Calculated properties

the gas-phase protolysis Si(OCH3)4 + HCl → SiCl(OCH3)3 + CH3OH was studied in r2SCAN-D4 on a saddle from the learned potential OrbMol-v2 (remark: not checked against measurements; DFT didn't confirm this saddle), where its singlet TS electronic energy with respect to the isolated reactants equals 50.9 kJ/mol.

Within rev-vdW-DF2, cyclo[C(CHCH$_3$)CHCHCHCH] adsorbed on Ir (111) pre-dosed with 3.9 N per nm² (1.03 nm² surface supercell) is found to have a minimum adsorbate–surface C–Ir distance of 2.14 Å and a longest carbon-carbon bond length in the adsorbate of 1.52 Å.